An O atom (of a hydroxyl; neighbours Ga at 1.89 Å (which has 4 O), In at 2.31 Å (4 O); H at 0.975 Å; 0.97 Å from the defect) at interstitial H (charge -1; as a hydroxyl; nearest metals Ga at 2.5 Å, In at 2.8 Å, Zn at 3.1 Å, Ga at 3.2 Å and Zn at 5.4 Å) in amorphous InGaZnO4 of low density (5.24 g/cm³) was studied in r2SCAN ΔSCF (remark: a learned potential made the glass; it may ionize in a larger cell; metals trap two of the electrons, and in HSE06 such forms are almost never as stable as charge +1; includes a lasting rearrangement of the glass; without the cell's charged background, about 0.2 eV higher per unit of positive charge), where its O 1s core-level binding energy shift relative to the O average in the defect-free film equals 1.74 eV.